At the PBEsol+SOC level, Ta2MnOs (P4/mmm) shows a net moment of 0.1 μB/atom. According to WC, ScMnPt2 (P4/mmm) (-2.4% biaxial strain in the (001) plane) has a net moment of 1.0 μB/atom. At the HSE06 level, CrIn2Se2S2 (Imma) (spins alternating (110) planes) shows a net moment of 0.0 μB/atom. At the PBEsol level, Heusler FeCo₂Si (+3% strain applied along the [111] axis) shows a net moment of 1.3 μB/atom. As measured, unstrained FeCo2Si (L2_1 Heusler, Fm-3m) has a saturation moment per atom of 1.5 μB. According to PBEsol, ZnCu₂Fe (P4/mmm) (remark: doubtful: a reported test of magnetic order or of stability may not show what is said of it) has a net moment of 0.6 μB/atom. At the HISS level, Cm₃CdO₄ (R3̄m) shows a net moment of 0.0 μB/atom. According to r²SCAN, CoPt₂TiGe₂ (P6̄m2) (at a pressure of 3 GPa) has a net moment of 0.4 μB/atom. At the r²SCAN level, CrMgF₅ (C2/c) (collinear uudd ordering) shows a net moment of 0.0 μB/atom. At the TPSS level, Fe₃Ta₂Hf (P4/mmm) shows a net moment of 0.3 μB/atom. According to r2SCAN-L, DyFe3B2 (P6/mmm) (remark: doubtful: a reported test of magnetic order or of stability may not show what is said of it) has a net moment of 1.3 μB/atom. At the r²SCAN level, V2TaNbO8 (Cmm2) (spins ferromagnetic) shows a net moment of 0.3 μB/atom. At the r²SCAN level, CuMn₄Te₈ (F4̄3m) shows a net moment of 1.0 μB/atom. At the HSE06 level, SnFeLaBaO₆ (Pc) (remark: not the ground state) shows a net moment of 0.5 μB/atom. According to PBEsol, Mn2CoMg (F-43m) (remark: doubtful) has a net moment of 0.3 μB/atom. According to PBEsol, IrHgF₆ (R3̄) has a net moment of 0.1 μB/atom. At the r²SCAN level, Ir₄Fe₁₁Mn (Pm3̄m) (-1.6% equibiaxial strain in (001)) shows a net moment of 2.4 μB/atom. According to TPSS, PtFeO₃ (Cmmm) has a net moment of 0.6 μB/atom. At the HSE06 level, MnPd8 (I4/mmm) shows a net moment of 0.8 μB/atom. According to mBJ, CrRbI₃ (C2/m) has a net moment of 0.8 μB/atom. According to OFR2, FePd6Ir (P4/mmm) has a net moment of 0.4 μB/atom. According to PBEsol, Mo4Cr3WMn4Ga4 (P-43m) (on the lattice of Mo4Cr3WMn4Al4) has a net moment of 0.5 μB/atom. At the N12 level, ZnMoCl6 (R-3) shows a net moment of 0.2 μB/atom. According to M06-SX, VCsCl₃ (P6₃/mmc) (+1.5% equibiaxial strain in (0001)) (remark: doubtful: the run may have ended in a false, metastable or unconverged electronic or spin state) has a net moment of 0.5 μB/atom. At the HISS level, Cu₂Pd₈Fe (C2/m) shows a net moment of 0.5 μB/atom. According to HSE06, Ni₂NpGe₂ (P4/mmm) (+1.5% strain applied along the [001] axis) has a net moment of 0.0 μB/atom. At the optB88-vdW+SOC level, FeCl2F6 (R-3) shows a net moment of 0.2 μB/atom. According to LAK, VBaSe₂H (P4/mmm) (remark: not the ground state) has a net moment of 0.0 μB/atom. At the r2SCAN+D3(BJ) level, GeTiSe₃ (R3̄) shows a net moment of 0.1 μB/atom. According to PBEsol+SOC, Zn₄FeTi₅ (P4/mmm) has a net moment of 0.0 μB/atom. At the PBEsol level, Fe₄ZrHf (P3̄m1) (same cell size and shape as HfTiFe₄) (remark: doubtful: two programs disagree under PBEsol) shows a net moment of 0.7 μB/atom. At the rMS-RPBEl level, MnRb₂CsO₄ (I4̄2m) (at a pressure of 1.5 GPa) shows a net moment of 0.2 μB/atom. According to r²SCAN, Pd₂MnTa (I4/mmm) (remark: not the ground state) has a net moment of 0.8 μB/atom.